DFT results

NbZn3 (I4/mmm, #139) by r²SCAN -> formation energy from the elements 0.09 eV atom⁻¹
Pd4AlGe3 (Cm, #8) by r²SCAN -> formation energy from the elements -0.40 eV atom⁻¹
TiTe7Se8O32 (P1, #1) by r²SCANh -> formation energy from the elements -1.01 eV atom⁻¹
Mg2Rh3Si (Cmmm) by r²SCAN -> formation energy from the elements -0.77 eV atom⁻¹
Ca8Y7Bi8AlSe32 (Cm, #8) by r²SCAN -> formation energy from the elements -1.51 eV atom⁻¹
ordered Mg0.25Cd0.25Zn0.5Te (I-42m, #121) by r²SCAN -> formation energy from the elements -0.68 eV atom⁻¹
PdTe7Se32 (P1, #1) by r²SCAN+rVV10 -> formation energy from the elements 0.10 eV atom⁻¹
InAs by r²SCAN+rVV10 -> formation energy from the elements -0.36 eV atom⁻¹ [measured: formation enthalpy -58.6 kJ/mol (298 K)]